r²SCAN gives W2TaAl (P42/mmc) a formation enthalpy of -0.14 eV per atom.
r²SCAN+D3(BJ) gives rhombohedral KMg4P3 (R-3m) a volume per atom of 22.7 Å3/atom.
PET-OMat-S (machine-learned potential) gives rhombohedral ordered Sn1.5GeSi0.5N4 (R3m) (remark: without LO-TO splitting) a highest phonon wavenumber at q = 0 (without LO–TO splitting) of 742 cm-1.
PBEsol gives fcc gold (+1.5% uniaxial strain along [001]) (remark: doubtful: the k-mesh, or the interpolation on it, may be too coarse) a strain energy per atom of -0.365 meV per atom and a σ_uniaxial (tensile > 0) of 0.247 GPa.
optB88-vdW gives tetragonal Hf2Ir2BiSb (P-4m2) a calculated band-gap energy of 0.00 eV.
HSE06 gives tetragonal TiTa2Nb3 (P4/mmm) (-3% uniaxial strain along [110]) a density of states within about 0.2 eV of the Fermi energy of 1.364 states/eV per atom, a strain energy per atom of 5.086 meV per atom and a σ_uniaxial (tensile > 0) of -2.843 GPa.
r²SCAN predicts that tetragonal CuAg2Pd (I4/mmm) has a density of states within about 0.2 eV of the Fermi energy of 0.284 states/eV per atom.
rVV10 gives α-tin monoselenide (Pnma) (+6.75% shear strain between [010] and [100]) a lowest q = 0 optical phonon frequency ν_opt (minus sign if imaginary) of 22.38 cm-1.
LDA predicts that rhombohedral ordered PbSnS1.5Se0.5 (R-3m) (-4.5% uniaxial strain along [0001]) has a strain energy per atom of 8.379 meV per atom and a σ_uniaxial (tensile > 0) of -2.242 GPa.
GAM gives tetragonal Na2NiSnTe4 (I-4) (remark: doubtful: it relaxed to a cell whose proportions differ from the given one's by over 8%) a calculated band-gap energy of 0.00 eV.
r²SCAN+D3(BJ) gives Nb3S2 (I4/mmm) a lowest q = 0 optical phonon frequency ν_opt (minus sign if imaginary) of 83.05 cm-1.
PBEsol predicts that trigonal Ga4N3As (P3m1) (+1.5% uniaxial strain along [1-100]) (remark: without LO-TO splitting) has a highest phonon wavenumber at q = 0 (without LO–TO splitting) of 627 cm-1.
PBEsol predicts that monoclinic HfSi4C5 (Cm) has an avg. NN distance at the Hf site (4 neighbors) of 2.340 Å.
PBEsol gives orthorhombic tellurium dioxide (Fdd2) (+2% biaxial strain in the (001) plane) a low-frequency dielectric constant of 21.1. Experimentally, unstrained TeO2 (P41212) has a static permittivity of 23.4 (single crystal, 298 K).
PBEsol gives rhombohedral BaMg2Sb2O8 (R-3) an incompressibility of 50 GPa.
HSE06+D3 gives tetragonal tetrachlorosilane (I-42m) a volume per atom of 31.6 Å3/atom.
r²SCAN predicts that orthorhombic ordered Sn0.25Si0.75 (Pmmn) has a volume per atom of 23.4 Å3/atom.
PET-OMat-S (machine-learned potential) predicts that monoclinic Ti6Li2ZnSn3 (C2/m) has an incompressibility of 91 GPa.
r²SCAN+rVV10 gives triclinic SnSi2P3 (P1) a formation enthalpy of -0.09 eV per atom.
r²SCAN predicts that tetragonal NiCu4 (I4/m) (on the lattice of PdCu4) has a mean NN distance of 2.568 Å and an avg. NN distance at the Ni site (12 neighbors) of 2.580 Å.
PBEsol gives rhombohedral Ba2AgO2I (R-3m) (remark: doubtful) a hole effective mass (harmonic mean over directions) of 2.385 mₑ.
PBEsol gives rhombohedral LiLuC2O6 (R-3) (+1.6% uniaxial strain along [0001]) a lowest q = 0 optical phonon frequency ν_opt (minus sign if imaginary) of 89.65 cm-1, a mean clamped-ion dielectric constant of 3.045, a direction-averaged n(0) of 1.745 and a birefringence Δn (ne − no) of -0.235.
GLLB-SC gives trigonal CsKPbF6 (P3m1) (-3% biaxial strain in the (0001) plane) a calculated lowest direct bandgap of 6.396 eV.
M06-SX gives hexagonal ordered Si0.5Ge0.5 (P-6m2) (at 6 GPa) a calculated lowest direct bandgap of 1.426 eV.